Calculated properties

DFT-r2SCAN predicts that HfO3Pb (I4/m, tetragonal) has an energy relative to the P4mm structure of 67.06 meV/atom.